First-principles data

Calculations on IrRbO₃ (No. 63) with r2SCAN yield a net moment of 0.02 μB per atom.
With linear response in PBEsol, we obtain for PdBaSb₂ (No. 63) an electron-phonon coupling λ of 0.36.
With r2SCAN, we obtain for AcBO₃ (No. 160) a static permittivity of 13.3.
Calculations on UN (R-3m) with r2SCAN yield a net moment of 0.00 μB per atom.
Calculations on PdSe2 (Pa-3) with PBEsol yield a logarithmic mean energy of the phonons that couple of 12.7 meV, a London penetration depth without defects of 78 nm, a coherence length without defects of 34 nm, a spread of the superconducting gap over the Fermi surface of 46 % and a product of λ and the phonons' mean square energy of 219 meV².
With HSE06, we obtain for Cu3BO3 (R32) a net moment of 0.00 μB per atom.
Calculations on PtBiCsO₃ (No. 12) with r2SCAN (remark: without LO-TO splitting) yield a top optical phonon of 627 cm⁻¹.
Calculations on MgS₂ (No. 58) with r2SCAN+rVV10 yield a density of 2.55 g/cm³, an energy above competing phases of 42 meV/atom and a cohesive energy of 3.75 eV/atom.
Measurements on BiFeO3 (R3c) find a density of 8.37 g/cm³. With r2SCAN+U, we obtain for rhombohedral BiFeO3 (R3c) a density of 8.29 g/cm³ and an energy above competing phases of 4 meV/atom.
Calculations on Li3TlCl6 (C2/m) with r2SCAN+rVV10 yield a computed least direct gap of 2.86 eV.
Calculations on ZnC2H5Cl (Pmn21) with the Bethe-Salpeter equation (on r2SCAN's bands) yield a binding energy of the lowest singlet exciton by the Bethe-Salpeter equation of 0.792 eV, a height of the first bright exciton above the lowest singlet of 0.000 meV, a separation of the lowest singlet from the first that isn't dark of 0.000 meV, a total oscillator strength of the first bright exciton of 1.45 per nm³, a best-polarised oscillator strength of the first bright exciton of 4.4 per nm³ and a height of the lowest singlet exciton above the lowest triplet of 890.1 meV.
Calculations on Sc(CN2)F (C2/c) with HSE06 yield a computed least direct gap of 4.93 eV, a density of 2.48 g/cm³ and an energy above competing phases of 16 meV/atom.
With r2SCAN, we obtain for RbPt2B2 (I4/mmm) a density of 8.33 g/cm³, an energy above competing phases of 334 meV/atom, a cohesive energy of 4.99 eV/atom and a states at Fermi level of 0.54 per eV per atom.
Calculations on Nb₃Pb₂TlO₁₀ (No. 156) with r2SCAN yield a net moment of 0.00 μB per atom.
With r2SCAN, we obtain for BeCaSi (No. 187) a volume of 19.1 Å³ per atom.
With r2SCAN+D4, we obtain for Ti₅Te₂ (No. 139) a density of 5.64 g/cm³ and a states at Fermi level of 0.619 per eV per atom.
In experiments on GaBr3 (phase not stated), the formation enthalpy is -386.6 kJ/mol (298 K). With r2SCAN+D4, we obtain for GaBr3 (P63/mmc) an energy of formation of -0.64 eV per atom.
Calculations on Pd₂YSi (No. 62) with r2SCAN yield a net moment of 0.00 μB per atom.
With r2SCAN, we obtain for Y₄Se₅ (No. 87) an energy of formation of -2.15 eV per atom.
Calculations on SnLa₃BaSe₃ (No. 221) with r2SCAN+rVV10 yield a net moment of 0.00 μB per atom.
Calculations on Pt₄RhRu₂H (No. 139) with r2SCAN yield a share of sunlight that a flat surface absorbs of 20 %, a plasmonic quality −ε1/ε2 at 633 nm of 0.95, a reflectance at 633 nm of 77 %, a transmittance of daylight through a film 10 nm thick of 14 %, a contrast of the reflectance between polarisations at 633 nm of 1 points and a mean ε2 of the transitions between bands from 800 to 2500 nm of 89.6.
With r2SCAN, we obtain for VBe₂O₃F₃ (No. 24) a volume of 14.7 Å³ per atom.
Calculations on NbMnGe (P-62m) with r2SCAN yield a root-mean-square Fermi velocity of 2.31 10⁵ m/s and an excess of the majority spin's squared plasma frequency over the minority's of 0.0 eV².
With r2SCAN, we obtain for Ga₂Mo (No. 139) a density of 8.56 g/cm³, a cohesive energy of 3.68 eV/atom and a states at Fermi level of 0.68 per eV per atom.